Calculated properties

r²SCAN+rVV10 gives trigonal P₆Te₂Zr₇ (P-3m1, No. 164) a formation energy of -1.45 eV/atom.
r²SCAN+rVV10 gives rhombohedral silver niobate (AgNbO₃) (R3c, No. 161) a magnetic moment of 0.00 μB/atom.
r²SCAN predicts that trigonal Ge₂Pt₂Zn (P-3m1, No. 164) has a magnetic moment of 0.00 μB/atom.
HSE06 gives orthorhombic zinc antimonite (ZnSb₂O₄) (I222, No. 23) a computed least direct gap of 3.47 eV.